Simulation summary

We ran DFT (r2SCAN) on the (10-14) surface of Mg3MnNi8 (space group R3m) and found that its surface energy σ is 1.87 J m-2.

We ran DFT (r2SCAN) on cesium phosphate (Cs₃PO₄) (space group Pnma, #62) and found that its magnetic moment per atom is 0.00 μ_B/atom.